Formula; Symmetry; System; Functional; Result
VMnB3; Cmcm; -; DFT (r2SCAN); "largest atomic moment 2.21 μB; magnetisation 0.00 T; size of the spin polarisation at Fermi level 0.0 %; lead of parallel spins over the best other order -23.4 meV per magnetic atom"
GdNiGa; P-62m; -; DFT (r2SCAN); "density 8.79 g/cm³; energy above competing phases 20 meV/atom; cohesive energy 4.42 eV/atom; states at Fermi level 0.58 per eV per atom"
AgFeCl6; P2/m; element: Fe; r2SCAN+rVV10, contact part; contact hyperfine field at Fe 25.0 T
Gd2AuAs2; P63/mmc; -; DFT (r2SCAN); net magnetic moment 0.00 μB/atom
Ca2FeTeCl4; P-3m1; -; r2SCAN+U+rVV10; "largest atomic moment 3.32 μB; magnetisation 0.00 T; size of the spin polarisation at Fermi level 0.0 %; lead of parallel spins over the best other order -101 meV per magnetic atom"
TiGe2O6; P42/mnm; -; hybrid DFT (HSE06); computed band gap 3.27 eV
Na2NiTiO4; Pmma; -; DFT (r2SCAN); formation energy -2.27 eV/atom
YZnAsTe; P3m1; -; hybrid DFT (HSE06); computed least direct gap 1.44 eV